With HSE06, we obtain for a complex of an In substitutional on Sn and an Al substitutional on Sn in cassiterite (SnO2) a (0/-) CTL above the VBM of 0.79 eV, a (0/-) CTL below the CBM of 2.05 eV, a (-/2-) CTL above the VBM of 1.43 eV and a (-/2-) CTL below the CBM of 1.41 eV. Calculations on a (110)-oriented surface of Sr2SiO3Cl2 (I4/m, No. 87) (a half layer of Cl termination above 2 O, from the bulk band edges) with r2SCAN yield an ionization potential of 7.62 eV. With r2SCAN+U, we obtain for a neutral Cr vacancy in CrPO4 (Imma) (site 8g at 0.25 0.13 0.25, Cr-rich) a formation energy E_f of 9.23 eV. With r2SCAN, we obtain for a (111)-oriented surface of MnCo (Pm-3m, No. 221) (a half layer of Co termination above Mn) a surface energy γ of 2.66 J/m^2. With HSE06, we obtain for the Sn vacancy in Mg2SnSiAs4 (I-4, No. 82) (remark: further charges may be stable) a (2+/+) CTL above the VBM of 0.60 eV, a (2+/+) CTL below the CBM of 1.29 eV, a (+/0) CTL above the VBM of 0.73 eV, a (+/0) CTL below the CBM of 1.16 eV, a (0/3-) CTL above the VBM of 1.63 eV and a (0/3-) CTL below the CBM of 0.26 eV. Calculations on a Se antisite on the Cd site in CdZn3Se4 (P-4m2, No. 115) (in the growth regime where the defect forms most readily) with r2SCAN+rVV10 with HSE06 band edges yield an E_form at the VBM (q = +2) of 0.89 eV, an E_form at the VBM (q = +1) of 0.92 eV, an E_form at the VBM (q = 0) of 1.40 eV, an E_form at the VBM (q = -1) of 3.02 eV and an E_form at the VBM (q = -2) of 4.72 eV. With r2SCAN, we obtain for a (001)-oriented surface of B33 HfPt (HfPt termination above HfPt) an isotropic surface stress f (tensile positive) of 1.8 N/m. Calculations on an Al antisite on the Sb site in wurtzite AlSb (P63mc, No. 186) (in the growth regime where the defect forms most readily) with r2SCAN+rVV10 with HSE06 band edges (remark: further charges may be stable) yield an E_form at the VBM (q = -1) of 2.82 eV and an E_form at the VBM (q = -2) of 3.67 eV. Calculations on the (100) surface of YAu3Si2 (C2/m) (ending in Si over Au) with r2SCAN yield an outward relaxation of surface Si atoms relative to the slab center of -0.46 Å. Calculations on a (100)-oriented surface of PbGe(PO4)2 (C2/c, No. 15) (a half layer of Pb termination above O) with r2SCAN yield a surface energy γ of 0.48 J/m^2. With r2SCAN with HSE06 band edges, we obtain for an As substitutional on Se in Hf2N2Se (P63/mmc, No. 194) (in the growth regime where the defect forms most readily) an energy of defect formation with the Fermi level at the gap centre of 0.33 eV. Calculations on a Tm substitutional on Ca in PbSb2O6-type CaSb2O6 (P-31m, No. 162) (in the growth regime where the defect forms most readily) with r2SCAN with HSE06 band edges (remark: further charges may be stable) yield an energy of defect formation with the Fermi level at the gap centre of -0.59 eV. Calculations on a Ho substitutional on Ca in CaPdP2O7 (Imma, No. 74) (in the growth regime where the defect forms most readily) with r2SCAN with HSE06 band edges yield an energy of defect formation with the Fermi level at the gap centre of 1.36 eV. With r2SCAN+rVV10 with HSE06 band edges, we obtain for a Se antisite on the Hg site in HgCd3Se4 (Pmn21, No. 31) a (2+/+) CTL above the VBM of 0.11 eV, a (2+/+) CTL below the CBM of 1.02 eV, a (+/0) CTL above the VBM of 0.31 eV and a (+/0) CTL below the CBM of 0.83 eV. With r2SCAN+U, we obtain for a (001)-oriented surface of Y4MgV3O12 (P-1, No. 2) (0.5 O (out of 2 O) termination above Y2O2, 2 O and 2 V, from the bulk band edges) an electron affinity χ of 3.40 eV. With r2SCAN with HSE06 band edges, we obtain for the Y vacancy in YZnPO (R-3m, No. 166) a (0/-) CTL above the VBM of 0.02 eV, a (0/-) CTL below the CBM of 2.02 eV, a (-/2-) CTL above the VBM of 0.09 eV, a (-/2-) CTL below the CBM of 1.95 eV, a (2-/3-) CTL above the VBM of 0.21 eV and a (2-/3-) CTL below the CBM of 1.83 eV. Calculations on a (100)-oriented surface of C8H8DyNO9 (P-1, No. 2) (H (out of HO) termination above H, H, O (out of HO) and CH) with r2SCAN+rVV10 (remark: 4f levels left out) yield a computed surface gap of 3.03 eV. With HSE06, we obtain for Nd on Sr's site in SrNiF6 (R-3m) (remark: further charges may be stable; 4f levels left out) a (+/0) CTL above the VBM of 2.34 eV and a (+/0) CTL below the CBM of 1.60 eV. With r2SCAN+U, we obtain for NiB4O7 (Cmcm, No. 63) a dNN(B–O) of 1.44 Å and a dNN(Ni–O) of 2.01 Å. Calculations on a (110)-oriented surface of HoIn3 (Pm-3m, No. 221) (a half layer of In termination above HoIn) with r2SCAN yield a surface energy γ of 0.87 J/m^2. With r2SCAN with HSE06 band edges, we obtain for Ca on Ge's site in CaGeO3 (I41/a) (site 4b at 0 0.25 0.62) (remark: further charges may be stable) an unpaired electron number in the q = -1 state of 1 and an unpaired electron number in the q = -2 state of 0.00. With r2SCAN, we obtain for Hf3MoC4 (R-3m, No. 166) a formation energy per atom of -0.80 eV per atom. With r2SCAN, we obtain for the neutral Sc vacancy in Sc2ZrN2 (Immm, No. 71) (at the Sc-rich extreme) a formation energy E_f of 3.59 eV. With r2SCAN+rVV10, we obtain for Ba3Sr2Mg2Au4 (P-3m1, No. 164) an energy per unit area required to peel a layer from the bulk of 36.9 meV Å⁻², a per-atom exfoliation energy of 65 meV atom⁻¹, a monolayer density of states at the Fermi level of 0.69 per eV per atom, a work function W of the 2D sheet of 2.73 eV and a monolayer thickness between outermost atomic centers of 16.50 Å. With r2SCAN, we obtain for a randomly mixed alloy of Bi1.5Ca0.5Ru2O7 (Fd-3m, No. 227) an enthalpy of mixing of -35.4 meV atom⁻¹, a ΔH_mix/[x(1 − x)] of -1.038 eV per shared site, a density ρ of 7.87 g/cm3 and a V/V_Vegard − 1 of 0.1 %. With r2SCAN with HSE06 band edges, we obtain for Zr on Y's site in BaY4Si5O17 (P21/m) (site 4f at 0.35 0.66 0.02, in the growth that favours it most) an energy of defect formation with the Fermi level at the gap centre of -0.55 eV. Calculations on interstitial C diffusion in Al2O3 (θ-phase, doubly negative) with HSE06 (remark: this method missed its lab check) yield a migration barrier along [0 1 0] of 1.46 eV. With r2SCAN, we obtain for a (112)-oriented surface of SrAu2Ga2 (P4/nmm, No. 129) (AuGa termination above Sr2Au2Ga2) a surface energy γ of 0.77 J/m^2. With r2SCAN+rVV10 with HSE06 band edges, we obtain for a Cr substitutional on W in 2H-WS2 (in the growth regime where the defect forms most readily) an energy of defect formation with the Fermi level at the gap centre of 0.73 eV. With r2SCAN, we obtain for the Cs–Rb antisite pair in CsRb2SiF7 (P4/mbm, No. 127) (charge: 0) an E_f (close antisite pair) of 0.14 eV. With r2SCAN with HSE06 band edges, we obtain for the Ba vacancy in NaBa3TaO6 (R-3c, No. 167) a ZPL position for electron capture by a center of charge -1 of 3.62 eV, a Franck–Condon relaxation energy on electron trapping by the -1 charge state of 1.22 eV, an average vibrational quantum for electron capture by a centre of charge -1 of 49 meV, a lower bound on the HR factor for electron capture at charge -1 of 25.0, a classical electron capture barrier ΔEb (initial charge -1) of 1.18 eV and a PL band maximum ħω_max for radiative capture of a CBM electron in charge state -1 of 2.40 eV. With r2SCAN, we obtain for the neutral vanadium vacancy in VCoSi (Pnma, No. 62) (at the V-rich extreme) a formation energy E_f of 3.10 eV.